First-principles data

BiCa<sub>2</sub>Ge<sub>2</sub>O<sub>9</sub>Sc (P2<sub>1</sub>/c) by r²SCAN => net spin moment 0.0 μB/atom
F<sub>6</sub>GeO<sub>18</sub>S<sub>8</sub>Se<sub>2</sub> (P-1) by G0W0 from r2SCAN, before the exciton => theoretical G₀W₀ quasiparticle gap (excitonic effects neglected) 4.70 eV